the reaction CH2CH* → CH2* + CH* on Al-terminated RuAl(100) by r2SCAN+rVV10//rev-vdW-DF2 (remark: not checked against measurements) → reaction energy at infinite separation of the adsorbed species 0.82 eV
bare Mo(110), surface Mo atom (bonded to 10 Mo, and to 2 C and Co of the adsorbate; 0.2 Å above the adsorbate-free surface's top heavy atom) beside intact adsorbed CoCp2, coverage 0.89 per nm² by RPBE ΔSCF on r2SCAN+rVV10 geometries (remark: its lab check passed, but had no case like this; partly dissociated, with a bond stretched by over 18%) → Mo 3d5/2 BE (vs. EF, one-point calibration to experiment) 227.81 eV, Mo 3d5/2 binding energy shift relative to the substrate peak -0.09 eV